With HSE, we obtain for a vacancy of O in rutile TiO2 in P42/mnm (charge 0, spin 1, about C1 symmetry, nucleus: Ti with 6 O at 1.98 to 2.05 Å, 5.45 Å from the atom with the most spin) (remark: hardly checked against measurements for such a metal; the orbital term is left out, and may be large) an A_dip(⁴⁷Ti) (A∥ = A_iso + 2A_dip) of 6.41 MHz.